Compound	Symmetry	System	Functional	Remark	Result
SrCu2Si2	I4/mmm	-	r2SCAN	-	total magnetic moment per atom 0.00 μ_B/atom
PrPt	Pnma, No. 62	-	r2SCAN	-	G 30 GPa; E-modulus 83 GPa
Y2W5O2	I4/mmm, No. 139	(001) face	r2SCAN+rVV10	-	surface energy γ 2.51 J/m2
CaLaCoCuGe2N2	Pmm2	-	r2SCAN	-	ρ 6.27 g/cm³; ΔE vs. competing phases 33 meV per atom; atomisation energy per atom 4.71 eV/atom; N(E_F) 0.25 per eV per atom
Na3SbO	Cmc21	(101) surface	r2SCAN+rVV10	may be polar	surface energy γ 0.45 J/m2
Ag3SbS4	C2, No. 5	-	DD-RSH-CAM with spin-orbit coupling	-	offset of the lowest direct gap above the band gap calculated with DD-RSH-CAM 0.00 eV
LiFe2Ir4Ga	I41/amd, No. 141	(211) face	r2SCAN	-	surface energy γ 2.54 J/m2
Tl2In2SeS3	C2/c, No. 15	-	a search for surface states (r2SCAN+rVV10)	-	computed part of the energy gap E_g taken up by surface states 0.00 eV; computed band gap narrowing due to occupied surface states 0.00 eV; computed energy depth to which empty surface states extend into the bandgap 0.00 eV
Ra4P2S	I-42d, No. 122	-	r2SCAN+rVV10	-	ρ 6.66 g/cm³; atomisation energy per atom 3.86 eV/atom
Cu4S3	P63/m, No. 176	-	r2SCAN	-	total magnetic moment per atom 0.00 μ_B/atom
Zr3P2S2	Cmmm, No. 65	(010) face	r2SCAN	-	ΔE_ads of undissociated NH3 at the r²SCAN level -1.24 eV
ordered Sn0.1Ge0.4Si0.5	I-4, No. 82	-	r2SCAN	-	formation energy per atom 0.03 eV/atom